Simulation summary

With ωB97M-V/C-PCM//B3LYP-D4, we obtain for the aqueous cleavage of the Si-Si bond of Si(SiH3)2(OH)-SiH3 (a cluster model of silicon) by F⁻ (6 further explicit waters, etchant at 1 mol/L, associative path) (remark: this method missed its lab check; in ωB97M-V/SMD it lies below a neighboring minimum, so is no barrier from that side) a free energy of the H-transfer transition state TS3 relative to the isolated reactants at 25 °C of 46.6 kJ mol⁻¹.
Calculations on a Ga atom (with a share of the trapped electrons; neighbours O at 1.88, 1.89 and 1.92 Å; nearest metal Ga at 2.59 Å; 1.58 Å from the defect) at an O vacancy (charge 0; the missing O was bonded to 2 Ga and 2 Zn; nearest metals Ga at 1.4 Å, Ga at 1.6 Å, Zn at 2.1 Å, Zn at 2.6 Å and Ga at 3.4 Å) in Ga-Zn-O in the amorphous phase (Ga:Zn at. ratio 2:1) with r²SCAN ΔSCF (remark: not checked against measurements; a learned potential made the glass) yield a Ga 2p chemical shift in binding energy, referenced to the average of all Ga sites in the defect-free film of -0.45 eV.
With RPBE on r²SCAN geometries, we obtain for slip by 1/2[11-1] on (112) in RuTi [Pm-3m] (remark: not checked against measurements) an unstable stacking energy, atoms relaxed only perpendicular to the fault plane of 1537 mJ/m² and a generalized stacking fault energy (GSFE) at the end of the slip path, relaxed only normal to the fault plane of 1314 mJ/m².
With r²SCAN+rVV10, we obtain for Ta(NMe2)5 adsorbed on amorphous Si3N4 with 4.3 NH2 and 4.3 NH per nm² (molecular adsorption, coverage 0.86 nm⁻²) (remark: not checked against measurements; one small patch, and a learned potential made the glass; the surface is metastable, as it has a lower form) an E$_{ads}$ (negative for stable adsorption) of -1.05 eV.